r2SCAN+rVV10 predicts that Fm-3m Rh2P(111) on Fm-3m Au(111) has an interface separation energy of 2.33 J/m2, a shortest film–substrate distance of 2.59 Å and a contact potential difference (CPD) of -0.582 eV.
r2SCAN+rVV10 gives Pm-3m MgAu(110) on R-3m KNdTe2(10-14) (remark: this method failed a lab check: work of separation) an interface separation energy of 0.864 J/m2.
r2SCAN+rVV10 with HSE06 band edges predicts that the Fm3̄m PbSe(110)/P3₂21 SiO₂(011̄1) heterointerface has a VBO (PbSe relative to SiO₂) of 3.65 eV.
r2SCAN+rVV10 with HSE06 band edges predicts that the P3̄m1 SrZn₂As₂(0001)/F4̄3m ZnS(110) heterointerface has a VBO (SrZn₂As₂ relative to ZnS) of 1.52 eV and a CBO (SrZn₂As₂ relative to ZnS) of -0.792 eV.
r2SCAN+rVV10 with HSE06 band edges predicts that I4/mcm Mo5Si3(110) on Ibam Ba2ZnSb2(010) (remark: this method failed a lab check: a barrier's change between two metals on one substrate) has an n-type barrier height of 0.129 eV and a p-type barrier height of 0.486 eV.
r2SCAN+rVV10 predicts that Pm-3m ScPt(110) on Cmcm SrSn(010) has an interface separation energy of 1.51 J/m2, a shortest film–substrate distance of 2.99 Å and a contact potential difference (CPD) of 1.66 eV.
r2SCAN gives Au3Cr on amorphous HfO2 (remark: a learned potential made the glass) a Φm,vac (separated metal slab) of 4.44 eV and an unrelaxed interfacial separation energy per unit area of 1.50 J/m2.
r2SCAN+rVV10 with HSE06 band edges predicts that the Fm3̄m Rb₂PbCl₆(110)/F4̄3m ZnSe(110) heterointerface has a VBO (Rb₂PbCl₆ relative to ZnSe) of -1.54 eV and a CBO (Rb₂PbCl₆ relative to ZnSe) of -1.61 eV.
r2SCAN+rVV10 with HSE06 band edges predicts that F4̄3m GaP(100) with a P4/nmm ZrSiS(001) overlayer (remark: this method failed a lab check: a barrier's change between two metals on one substrate) has an n-type barrier height of 2.07 eV and a p-type barrier height of 0.141 eV.
r2SCAN+rVV10 gives Pnnm CrB₄(001)/Im3̄m Nb(110) an interface separation energy of 4.82 J/m2, a shortest film–substrate distance of 2.25 Å and a contact potential difference (CPD) of 0.175 eV.
r2SCAN+rVV10 with HSE06 band edges gives the Cmcm La₃TaO₇(100)/Pnma MoO₃(100) heterointerface a VBO (La₃TaO₇ relative to MoO₃) of 2.21 eV and a CBO (La₃TaO₇ relative to MoO₃) of 3.94 eV.
r2SCAN+rVV10 with HSE06 band edges predicts that a film of Ag(111) on tetragonal zirconia-type HfO₂(101) has an n-type barrier height of 2.13 eV.
r2SCAN+rVV10 with HSE06 band edges predicts that the R3m GeTe(112̄0)/Fm3̄m PbSe(110) heterointerface has a VBO (GeTe relative to PbSe) of 0.527 eV and a CBO (GeTe relative to PbSe) of 0.921 eV.
r2SCAN+rVV10 predicts that F4̄3m ZnTe(110)/P2₁/c Ca₃WO₆(001) has an interface separation energy of 0.697 J/m2, a shortest film–substrate distance of 1.93 Å and an interface dipole barrier of 1.78 eV.
r2SCAN gives Co₆GaGe (cobalt gallium germanide) (P4/mmm) a maximum local moment m_max of 2.00 Bohr magnetons, a μ0M of 1.193 T, an absolute spin polarisation at the Fermi level of 13 % and an energy of the lowest non-ferromagnetic order relative to the ferromagnetic state of 96 meV per magnetic atom.
r2SCAN+rVV10 with HSE06 band edges predicts that I4₁/amd HfSiO₄(100) with a Fm3̄m Ca(111) overlayer (remark: this method failed a lab check: a barrier's change between two metals on one substrate) has an n-type barrier height of 1.71 eV and a p-type barrier height of 5.58 eV.
r2SCAN+rVV10 predicts that Pm-3m TbMg(100) on Pnma YCuS2(101) has a shortest film–substrate distance of 2.81 Å and an interface dipole barrier of -0.888 eV.
r2SCAN+rVV10 predicts that Fm3̄m MgSe(100)/P2₁2₁2₁ BaSiO₃(001) has an interface separation energy of 0.741 J/m2, a shortest film–substrate distance of 2.01 Å and an interface dipole barrier of 2.10 eV.
r2SCAN+rVV10 gives Pm3̄m RbCaF₃(100)/P4₂/mnm NiF₂(110), coincidence cell 2 an interface separation energy of 1.14 J/m2, a shortest film–substrate distance of 1.98 Å and an interface dipole barrier of -2.61 eV.
r2SCAN+rVV10 with HSE06 band edges predicts that HfNI on antimonene has a CBO (HfNI relative to antimonene) of -0.516 eV.
r2SCAN+rVV10 predicts that P63/mcm Ti5Si3(10-10) on Pm-3m YMg(100) has an interface separation energy of 2.86 J/m2, a shortest film–substrate distance of 2.82 Å and a contact potential difference (CPD) of 0.652 eV.
r2SCAN+rVV10 gives Fm-3m Ag(111) on I-42d ZnCN2(110) (remark: this method failed a lab check: work of separation) an interface separation energy of 0.727 J/m2.
r2SCAN+rVV10 predicts that Pm3̄m NiAl(110)/R3̄m Ba₃As₂O₈(011̄2) has a shortest film–substrate distance of 1.92 Å and an interface dipole barrier of 2.68 eV.
r2SCAN+rVV10 with HSE06 band edges gives R-3 CaSnF6(01-12) on P63/mmc WSe2(0001) a VBO (CaSnF₆ relative to WSe₂) of -5.88 eV and a CBO (CaSnF₆ relative to WSe₂) of 0.680 eV.
r2SCAN+rVV10 predicts that C2/c Ta₆S(001)/P2₁3 CoSi(110) has an interface separation energy of 4.55 J/m2, a shortest film–substrate distance of 2.32 Å and a contact potential difference (CPD) of -1.40 eV.
r2SCAN+rVV10 with HSE06 band edges gives the R3̄m AgScO₂(011̄2)/Fd3̄m Si(110) heterointerface a VBO (AgScO₂ relative to Si) of -2.13 eV and a CBO (AgScO₂ relative to Si) of 0.275 eV.
r2SCAN+rVV10 predicts that F4̄3m AlSb(110)/P4̄m2 InGaSb₂(100) [zincblende (110)], coincidence cell 2 has an interface separation energy of 1.35 J/m2, a shortest film–substrate distance of 2.67 Å and an interface dipole barrier of -0.0304 eV.
r2SCAN predicts that Ru2Si on In2AsP(110) has an interface energy per unit area of 0.961 J/m2.
r2SCAN+rVV10 with HSE06 band edges gives the R3̄m GeSb₂Te₄(0001)/F4̄3m SiC(110) heterointerface a VBO (GeSb₂Te₄ relative to SiC) of 1.38 eV and a CBO (GeSb₂Te₄ relative to SiC) of -0.618 eV.
r2SCAN+rVV10 gives Fm3̄m TiN(100)/C2/m As₂Te₃(001) a shortest film–substrate distance of 2.64 Å and an interface dipole barrier of -1.80 eV.
r2SCAN+rVV10 with HSE06 band edges predicts that the Pnma Tl₂BeF₄(001)/P4̄m2 CdZnTe₂(100) [zincblende (110)] heterointerface has a VBO (Tl₂BeF₄ relative to CdZnTe₂) of -2.22 eV and a CBO (Tl₂BeF₄ relative to CdZnTe₂) of 1.32 eV.
r2SCAN+rVV10 with HSE06 band edges gives the I4₁/amd TbPO₄(110)/Fd3̄m Si(111) heterointerface, coincidence cell 2 (remark: 4f levels left out) a VBO (TbPO₄ relative to Si) of -5.11 eV and a CBO (TbPO₄ relative to Si) of 1.68 eV.